We ran DFT-LDA on Ni2PtPd2Fe5 (P4mm, #99) (in the Fe5Co2PtNi2 lattice) and found that its magnetic moment per atom is 1.64 Bohr magnetons per atom.
We ran GGA-PBE on BiRuSc2O6 (R3, #146) (ε_biax = +1.5% in the (0001) plane) and found that its magnetic moment per atom is 0.10 Bohr magnetons per atom.
When Cr2InSbO6 (R3, #146) is calculated with PBE+U, the magnetic moment per atom is 0.60 Bohr magnetons per atom.
When PtCrRb4F12 (R-3m, #166) (in the K4CrPtF12 lattice) is calculated with GGA-PBEsol, the magnetic moment per atom is 0.11 Bohr magnetons per atom.
When CdMnB4H16 (Cmm2, #35) (in the MgCdB4H16 lattice) is calculated with HSE, the magnetic moment per atom is 0.23 Bohr magnetons per atom.
When Ru2Co (P-3m1, #164) is calculated with GGA-PBE, the magnetic moment per atom is 0.33 Bohr magnetons per atom.
We ran GGA-PBE on rhenium ditelluride (ReTe2) (Pa-3, #205) (+1.6% biaxial strain in (110), no Poisson relaxation) and found that its magnetic moment per atom is 0.28 Bohr magnetons per atom.
We ran GGA-PBE on ZnCo3F8 (P2/m, #10) (-3% strain applied along the [010] axis) and found that its magnetic moment per atom is 0.75 Bohr magnetons per atom.
When VNb2TaO8 (Cmm2) (-1.5% biaxial strain in the (001) plane) is calculated with r²SCAN, the magnetic moment per atom is 0.33 Bohr magnetons per atom.
When NiMnP (Pnma, #62) is calculated with GGA-PBE, the magnetic moment per atom is 0.73 Bohr magnetons per atom.
We ran GGA-PBE on Ti2TaVS8 (Cmm2) (+1.5% biaxial strain in the (100) plane) and found that its magnetic moment per atom is 0.13 Bohr magnetons per atom.
We ran vdW-DF-cx on ReWTe4 (P-6m2, #187) and found that its magnetic moment per atom is 0.08 Bohr magnetons per atom.